| Crystal | Symmetry | Method | Density [g/cm³] | Energy above competing phases [meV/atom] | Cohesive energy [eV/atom] |
|---|---|---|---|---|---|
| Ca1 S1 Se1 Sn1 | R3m | r²SCAN+rVV10 | 4.42 | 114 | 4.23 |